DFT results

rhombohedral InScNP (11-20) surface (R3m, no. 160), 7.5-Å-thick slab
functional: DFT-PBEsol
average nearest-neighbor distance ⟨dNN⟩: 2.161 Å
vertical distance between the film's topmost and bottommost nuclei: 6.929 Å
closest atom–atom distance: 1.963 Å

trigonal In2AsSb (11-20) surface (P3m1, no. 156), 8.9-Å-thick slab
functional: DFT-r2SCAN
average nearest-neighbor distance ⟨dNN⟩: 2.673 Å
vertical distance between the film's topmost and bottommost nuclei: 7.609 Å
closest atom–atom distance: 2.601 Å

orthorhombic TiNiSi (100) surface (Pnma, no. 62), 6.2-Å-thick slab
functional: DFT-PBE
average nearest-neighbor distance ⟨dNN⟩: 2.358 Å
vertical distance between the film's topmost and bottommost nuclei: 5.765 Å
closest atom–atom distance: 2.233 Å

trigonal Ga2TeSe (P3m1, no. 156), freestanding sheet, 1-layer-thick film
functional: PBE+D3(BJ)
average nearest-neighbor distance ⟨dNN⟩: 2.513 Å
thickness between the outermost atoms: 4.899 Å
unit cell dimension a: 3.931 Å

MnP-type molybdenum monoarsenide (100) surface (Pnma, no. 62), 6.1-Å-thick slab
functional: DFT-PBE
average nearest-neighbor distance ⟨dNN⟩: 2.553 Å
vertical distance between the film's topmost and bottommost nuclei: 5.207 Å
closest atom–atom distance: 2.477 Å

tetragonal AlB2N3 (100) surface (I-4m2, no. 119), 8.1-Å-thick slab
functional: DFT-PBEsol
average nearest-neighbor distance ⟨dNN⟩: 1.588 Å
vertical distance between the film's topmost and bottommost nuclei: 6.967 Å
closest atom–atom distance: 1.493 Å

WC-type molybdenum monocarbide (11-20) surface, 8.7-Å-thick slab
functional: DFT-PBEsol
average nearest-neighbor distance ⟨dNN⟩: 2.113 Å
vertical distance between the film's topmost and bottommost nuclei: 7.043 Å
closest atom–atom distance: 2.018 Å

orthorhombic In2SeS (100) surface (Pmn21, no. 31), 6.1-Å-thick slab
functional: DFT-PBE
average nearest-neighbor distance ⟨dNN⟩: 2.508 Å
vertical distance between the film's topmost and bottommost nuclei: 4.639 Å
closest atom–atom distance: 2.388 Å